r2SCAN+rVV10 predicts that Y2GeTe4 (space group No. 166) has a V/N of 32.3 A^3/atom.
HSE predicts that KTcO(PO4) (space group No. 15) has a maximum on-site magnetic moment of 1.45 μ_B and a saturation magnetization of 0.00 T.
r²SCAN predicts that YbSb2O4Cl (space group P21/c) has a maximum on-site magnetic moment of 0.90 μ_B, a saturation magnetization of 0.00 T and an energy advantage of parallel spin alignment over the best alternative arrangement of -1 meV per magnetic atom.
r²SCAN gives Os2B (space group No. 194) (spin-unpolarized) a bulk modulus K of 387 GPa.
r²SCAN predicts that La3SmAl2 (space group No. 11) has a theoretical density of 5.75 g/cc, a signed distance to the hull of all other phases (positive above) of 26 meV/atom and a total density of states (TDOS) at EF of 0.79 per eV per atom.
HSE06+D3 gives Ca2Si (space group Fm-3m) a V/N of 29.1 A^3/atom.
r2SCAN+rVV10 predicts that Cs4Au2O (space group I4/mmm) has a formation energy per atom of -0.64 eV atom⁻¹.
G₀W₀@HSE06 predicts that K2COS2·2H2O (space group C2) has a minimum direct G0W0 band gap (HSE06 starting point) of 5.96 eV and an Eg^dir − Eg (HSE06+G0W0) of 0.00 eV.
r²SCAN predicts that Y3Co2Si3 (space group No. 63) has a maximum on-site magnetic moment of 1.16 μ_B, a saturation magnetization of 0.00 T, a magnitude of the spin polarization at the Fermi level of 0.0 % and an energy advantage of parallel spin alignment over the best alternative arrangement of -4 meV per magnetic atom.
r2SCAN+rVV10 gives BaHgF4 (space group I4/mcm) a theoretical density of 6.59 g/cc, a signed distance to the hull of all other phases (positive above) of 34 meV/atom and an E_coh of 3.99 eV atom⁻¹.
r²SCAN predicts that LuFe2CP (space group No. 63) has a formation energy per atom of -0.59 eV atom⁻¹.
HSE gives HgCdAsBr2 (space group No. 14) a calculated band gap of 2.05 eV.
r²SCAN gives MgO2H2(O2) (space group No. 14) (spin-unpolarized) a theoretical density of 2.74 g/cc and an E_coh of 3.59 eV atom⁻¹.
r²SCAN predicts that samarium borate (space group No. 2) has a theoretical density of 5.88 g/cc and a signed distance to the hull of all other phases (positive above) of -74 meV/atom.
r2SCAN+rVV10 gives Rb3YBr6 (space group No. 14) a magnetization M of 0.00 μB per atom.
r2SCAN+rVV10 gives Cs3CuO3 (space group No. 12) a V/N of 22.0 A^3/atom.